Computed values

Formula & Space group & Functional & Result \\
\hline
GaTa & Cmcm & r2SCAN meta-GGA & energy of formation -0.27 eV/atom \\
As₂SiO₅ & Cmc2₁ & HSE06 hybrid DFT & mean electron mass 0.76 m_e \\